DFT results

When Li on Be's site in ZnBe3Se3S (Pmn21) is calculated with the study of a defect (r2SCAN+rVV10, along one configuration coordinate), the room-temperature width of the acceptor's emission band is 0.28 eV and the defect's Huang-Rhys factor is 4.2. When Ba2FeS4 (#62) is calculated with HSE06+D3, the formation energy is -1.61 eV/atom. When the (2-1-12) HfTi2O6 surface (#162) is calculated with r²SCAN, the surface energy is 1.19 J/m2. We ran a learned potential, on slabs that it relaxed and DFT didn't on HfTa3Sn2C3 (P3m1) and found that its mean surface energy of the equilibrium shape, from slabs that a learned potential relaxed and DFT didn't is 0.94 J/m², its share of the equilibrium shape on its main form of face, from slabs that a learned potential relaxed and DFT didn't is 63 %, its flatness of the equilibrium shape, from slabs that a learned potential relaxed and DFT didn't is 3.66, its elongation of the equilibrium shape, from slabs that a learned potential relaxed and DFT didn't is 1 and its sphericity of the equilibrium shape, from slabs that a learned potential relaxed and DFT didn't is 0.67. When BaLaPd2 (#59) is calculated with r²SCAN, the shear modulus is 14 GPa and the Young's modulus is 37 GPa. When Ga7As3O18 (#14) is calculated with HSE, the calculated least direct gap is 3.94 eV and the calculated band gap with spin-orbit coupling is 3.85 eV. When LiV7O16 (#11) is calculated with r²SCAN (remark: the magnetic order is undecided), the largest atomic moment is 0.72 μB, the magnetisation is 0.17 T, the size of the spin polarisation at Fermi level is 100 % and the lead of parallel spins over the best other order is 3 meV per magnetic atom. We ran BEEF-vdW against the same mixture on NdMg5Ni (Cmcm) (compare: mixture) and found that its energy in BEEF-vdW above the mixture of its competing phases is -5 meV per atom.